The (011) surface of LiNd2RuO6 (space group P21/c) was studied in DFT (r2SCAN), where its surface energy equals 1.11 J/m².
Within DFT (r2SCAN), a L12 Pt<sub>3</sub>Al(211) slab is found to have a surface energy of 2.02 J/m².
Within DFT (r2SCAN), a rock-salt neodymium bismuthide(100) slab is found to have a surface energy of 0.53 J/m².
an indium gallium zinc oxide(11-20) slab (space group #160) was studied in DFT (r2SCAN), where its surface energy equals 1.25 J/m².
Within r²SCAN+rVV10, the (203) surface of LiGe2Te3 (space group Pnma) (remark: perhaps lowered by a distortion) is found to have a surface energy of 0.35 J/m².
The (211) surface of Sc2TiIr5B2 (space group P4/mbm) was studied in DFT (r2SCAN), where its surface energy equals 2.37 J/m².
Within DFT (r2SCAN), a Mg<sub>2</sub>ZrCu(100) slab (space group #139) is found to have a surface energy of 1.40 J/m².
Within DFT (r2SCAN), the (101) surface of Pd8Si (space group I4/mmm) is found to have a surface energy of 1.52 J/m².
Within DFT (r2SCAN), the (010) surface of Ga3AlN4 (space group Cm) is found to have a surface energy of 2.09 J/m².
a Pd<sub>6</sub>Ag<sub>5</sub>Sn(20-1) slab (space group #10) was studied in RPBE, where its surface energy equals 0.80 J/m².
a Ti<sub>6</sub>In<sub>2</sub>O(22-1) slab (space group #12) was studied in DFT (r2SCAN), where its surface energy equals 1.64 J/m².
Within DFT (r2SCAN), a NiSi<sub>3</sub>P<sub>4</sub>(102) slab (space group #121) (non-spin-polarized) is found to have a surface energy of 0.85 J/m².
a Cu<sub>13</sub>Ge<sub>2</sub>(001) slab (space group #12) was studied in DFT (r2SCAN), where its surface energy equals 1.42 J/m².
Within DFT (r2SCAN), the (010) surface of MgNb4O10 (space group P1) (remark: may be polar) is found to have a surface energy of 1.23 J/m².
Within DFT (r2SCAN), the (021) surface of Zn16Se15I (space group Cm) is found to have a surface energy of 0.31 J/m².
Within DFT (r2SCAN), a Zr<sub>3</sub>Ag<sub>4</sub>(112) slab (space group #139) is found to have a surface energy of 1.57 J/m².
Within DFT (r2SCAN), a (310) slab of Al4Ag8Tb (space group I4/mmm, tetragonal) is found to have a surface energy of 1.23 J/m².
a Mo<sub>6</sub>Fe<sub>3</sub>NiN<sub>2</sub>(110) slab (space group #4) was studied in DFT (r2SCAN), where its surface energy equals 2.70 J/m².
Within DFT (r2SCAN), the (001) surface of LaLuO3 (space group Pnma) is found to have a surface energy of 1.23 J/m².
Within DFT (r2SCAN), the (101) surface of EuH2 (space group Pnma) is found to have a surface energy of 0.80 J/m².
Within DFT (PBEsol), a Mo<sub>4</sub>N<sub>3</sub>(011) slab (space group #44) is found to have a surface energy of 2.48 J/m².
Within r²SCAN+rVV10, the (100) surface of Ag2CdGeTe3Se (space group P1) is found to have a surface energy of 0.37 J/m².
Within DFT (r2SCAN), a TaNb(211) slab (space group #221) is found to have a surface energy of 2.69 J/m².
a Ti<sub>2</sub>Se(100) slab (space group #58) was studied in r²SCAN+rVV10, where its surface energy equals 1.49 J/m².
The (211) surface of CsMgF3 (space group Pm-3m) was studied in DFT (r2SCAN), where its surface energy equals 0.38 J/m².
a Cu<sub>2</sub>GeSeS<sub>2</sub>(001) slab (space group #36) was studied in DFT (r2SCAN) (remark: may be polar), where its surface energy equals 0.40 J/m².
a BaCu<sub>3</sub>Si<sub>2</sub>(221) slab (space group #63) was studied in DFT (r2SCAN), where its surface energy equals 0.92 J/m².
a Nb<sub>3</sub>W(110) slab (space group #225) was studied in r²SCAN+rVV10, where its surface energy equals 2.81 J/m².
Within r²SCAN+rVV10, the (100) surface of antiperovskite Yb3SnO (space group Pm-3m) is found to have a surface energy of 1.14 J/m².
an AuTi<sub>5</sub>N<sub>4</sub>(0001) slab (space group #194) was studied in DFT (PBEsol), where its surface energy equals 1.96 J/m².
a ZrCoGa<sub>2</sub>(100) slab (space group #107) was studied in DFT (r2SCAN), where its surface energy equals 1.76 J/m².
Within DFT (r2SCAN), a Sc<sub>16</sub>O<sub>15</sub>(10-17) slab (space group #166) is found to have a surface energy of 1.20 J/m².